* hydroxylated w-ZnO(0001) with a bridging OH coverage of 5.6 nm⁻², Cl atom (in AlCl2; bonded to Al) of reacted AlCl3 (split into AlCl2 (on O and Zn) and Cl (on Zn)), surface coverage 0.92 nm⁻²: PBEsol ΔSCF on r2SCAN+rVV10 geometries (remark: not checked against measurements; the slab has an unscreened polarization field; other products may be lower) E$_B$(Cl 2p3/2) − E$_B$(Cl 2p3/2, Cl bonded to Al in AlCl$_3$ gas) -4.04 eV
* alpha-quartz SiO2 (space group P3221), Al on Si's site next to Al on Si's site, in its lowest form at each charge: HSE06 (remark: the supercell may bias an open shell's anisotropy; not checked against measurements) linear strain dependence of the formation energy under in-plane biaxial tension on (001), defect charge -1, Fermi level pinned at the valence band edge -89 meV/%, strain derivative of the defect formation energy for uniaxial stress along [100] (tensile strain positive), charge state -1, E$_F$ at the VBM, minimum over defect orientations -55 meV/%, strain coefficient of the formation energy (tension positive) for uniaxial loading along [100] with free lateral relaxation, most positive over orientations, charge -1, Fermi level at E$_V$ -32 meV/%
* cubic Y$_2$O$_3$, oxygen–hydrogen defect pair (O$_{\mathrm{i}}$–H$_{\mathrm{i}}$), defect charge +1, C1 point symmetry: PBEsol at r2SCAN's lattice (remark: the structure may be metastable in r2SCAN) hydrogen–oxygen bond distance in the defect center 1.009 angstrom, H···O distance from the defect H atom to the nearest acceptor it points toward 1.829 angstrom, O–O bond length at the defect 1.471 angstrom
* reaction CoCp(CO)2(g) + 2 SiH3CH3(g) → CoSi2(s) + CpH(g) + 2 CO(g) + 3/2 H2(g) + 2 CH4(g): optB88-vdW//rev-vdW-DF2 (remark: this method missed its lab check, putting depositions too far uphill) ZPE-uncorrected reaction energy (electronic energies only) -0.28 eV, ΔG$_{rxn}$ (200 °C, each gas at 1 bar) -2.26 eV, ΔG$_{rxn}$ (300 °C, each gas at 1 bar) -2.66 eV, ΔG$_{rxn}$ (400 °C, each gas at 1 bar) -3.06 eV
* aqueous cleavage of the Ti-N bond of Ti(OH)3-NHTi(OH)3 (a cluster model of the oxidised surface of a nitride of Ti) by two HF, 1 M pre-complexed etchant, +3 explicit H2O, new metal-ligand bond forms first: LC-ωPBE-D3(BJ)/SMD//B3LYP-D4 (remark: this method missed its lab check; includes the metal's uptake of water; the metal may hold too few waters; forms with a further bridge, which can be much lower, were left out) relative Gibbs energy of the pre-reactive complex (25 °C, separated reactants as zero) -50.4 kJ mol⁻¹, G(TS2) − ΣG(isolated reactants) for the Ti–F bond-forming step at 25 °C -60.2 kJ mol⁻¹, free energy of the third transition state (Ti-N bond breaking) with respect to the isolated reactants at 25 °C -61.6 kJ mol⁻¹
* free-standing (101) slab of tetragonal (P42/nmc) Hf$_{0.5}$Zr$_{0.5}$O$_2$ with 6 cation layers, indexed on a 3.6 × 3.6 × 5.2 Å cell, Hf and Zr in alternate planes, with 2 H2O taken up on each face, doped with 2 Y for Hf and 1 O vacancy per 45 Å² cell, dopants in the outermost cation layer at the face with the higher vacuum level before doping: PBEsol on r2SCAN+rVV10 geometries (remark: not checked against measurements) dopant formation energy with bixbyite Y$_2$O$_3$ as source and monoclinic HfO$_2$ as sink -0.577 eV per Y
* SiIN(C(CH3)(NCH(CH3)2))(CH(CH3)2) adsorbed on Ni/Si-terminated NiSi(010) (axes b < a < c): rev-vdW-DF2 q$_{ads}$ (Bader) -0.59 e, adsorption-induced work function change at a coverage of one adsorbate per 1.73 nm² -1.19 eV, harmonic ν$_{max}$ of the adsorbate 3030 1/cm
* gaseous Zr(vinyl)(NMe2)3, name: tris(dimethylamido)(vinyl)zirconium: binary-encounter-Bethe (BEB) theory on G0W0 levels//ωB97X-D3(BJ) (remark: not checked against measurements) electron-impact ionization rate constant (Maxwellian EEDF, T$_e$ = 2 eV) 1.7e-15 m³/s, electron-impact ionization rate constant (Maxwellian EEDF, T$_e$ = 3 eV) 1.1e-14 m³/s, electron-impact ionization rate constant (Maxwellian EEDF, T$_e$ = 5 eV) 5.9e-14 m³/s, electron-impact ionization rate constant (Maxwellian EEDF, T$_e$ = 10 eV) 2.8e-13 m³/s